Simulation summary

| Crystal | Symmetry | Method | Result |
|---|---|---|---|
| Sr2NiPtZn6 | Fm-3m | r2SCAN | DOS at the Fermi level 0.31 per eV per atom |
| Ba8Mn8O21 | Pm | r²SCAN+U | formation energy relative to the convex hull 0.0 meV atom⁻¹; ρ_calc 5.91 g/cm³ |
| Ca2NiGe3 | Fmmm | r2SCAN | Bader partial charge averaged over Ca sites 1.42 e; Bader partial charge averaged over Ni sites -0.59 e; Bader partial charge averaged over Ge sites -0.75 e |
| RbCa2ReN4 | Pmn21 | r2SCAN | Bader volume averaged over Rb sites 24.9 Å³; Bader volume averaged over Ca sites 14.0 Å³; Bader volume averaged over Re sites 13.6 Å³; Bader volume averaged over N sites 19.5 Å³ |
| VRhPtZn | P4mm | r2SCAN | width of the energy range where the principal components of Re ε differ in sign 0.00 eV; absorptive part ε_2 of the interband dielectric function averaged from 800 to 2500 nm 49 |
| SrAu2Zn | R-3m | r2SCAN | width of the energy range where the principal components of Re ε differ in sign 0.00 eV; absorptive part ε_2 of the interband dielectric function averaged from 800 to 2500 nm 25 |
| ErPaN2Se | I4mm | r2SCAN | Bader volume averaged over Er sites 14.6 Å³; Bader volume averaged over Pa sites 18.3 Å³; Bader volume averaged over N sites 12.5 Å³; Bader volume averaged over Se sites 32.5 Å³ |
| Fr2PuCl6 | P-3m1 | r²SCAN+rVV10 | enthalpy of formation -2.3 eV/atom |